Computed values

GaSb [F-43m], shear plane (111), shear direction [1-10], remaining stresses zero; r²SCAN (remark: this method missed its lab check); ideal shear strength (ISS) taken as the first peak in true stress 4.77 GPa; ratio of ideal shear strength to shear modulus 0.167
SiC [F-43m], shear plane (110), shear direction [1-10], remaining stresses zero; PBEsol (remark: the same calculation in r2SCAN missed its lab check; another distortion may set in much earlier); ideal shear strength (ISS) taken as the first peak in true stress 36.2 GPa